DFT results

KAu₃Sn₃ (Pmmn), (111)-oriented surface by DFT-r2SCAN -> surface energy σ 0.51 J/m²
Pr₂Co₁₄Al₃ (R3̄m), (101̄1)-oriented surface by DFT-r2SCAN -> surface energy σ 1.55 J/m²
Ca₃CuAg₂ (Pnma), (001)-oriented surface by r2SCAN+rVV10 -> surface energy σ 0.78 J/m²
Ti₃GaC (Cmcm), (010)-oriented surface by DFT-r2SCAN -> surface energy σ 2.17 J/m²
Nb₂W₃Mo₄ (I4/mmm), (114)-oriented surface by DFT-r2SCAN -> surface energy σ 3.33 J/m²
L12 Ag₃Au (Pm3̄m), (111)-oriented surface by DFT-r2SCAN -> surface energy σ 0.92 J/m²
Ag₃Sb₄Te₈ (R3̄m), (011̄2)-oriented surface by r2SCAN+rVV10 -> surface energy σ 0.42 J/m²
Sc₃TaN₄ (P6₃/mmc), (202̄3)-oriented surface by r2SCAN+rVV10 -> surface energy σ 2.82 J/m²
ErFeRu (Imma), (011)-oriented surface by r2SCAN+rVV10 -> surface energy σ 2.32 J/m²
Y₂Ni₁₂As₇ (P6̄), (123̄1)-oriented surface, NM calculation by DFT-r2SCAN -> surface energy σ 1.18 J/m²
K2MgSnTe4 (I-42m), (100) surface by r2SCAN+rVV10 -> surface energy σ 0.30 J/m²
MgNi2 (Fd-3m), (331) surface by r2SCAN+rVV10 -> surface energy σ 2.08 J/m²
Ti₉C₂N₄ (P3̄c1), (011̄4)-oriented surface by DFT-PBEsol -> surface energy σ 2.69 J/m²
corundum-type In₂O₃ (R3̄c), (011̄2)-oriented surface by r2SCAN+rVV10 -> surface energy σ 1.53 J/m²
AgAu₈ (I4/mmm), (411)-oriented surface by DFT-r2SCAN -> surface energy σ 0.97 J/m²
Fe₂Pd₆Cu (Fmmm), (100)-oriented surface by DFT-r2SCAN -> surface energy σ 1.78 J/m²